First-principles data

trigonal MgCdSTe [P3m1, no. 156], (11-20)-oriented surface, 8.6 Å thin film
functional: HSE06@PBE
calculated VBM–CBM gap: 2.69 eV

tetragonal Hf$_2$Ag [I4/mmm, no. 139], (0 0 1)-oriented surface, 11.8 Å thin film
functional: DFT-PBEsol
mean density of states in a window of roughly ±0.2 eV centred on E$_F$: 1.435 states/eV per atom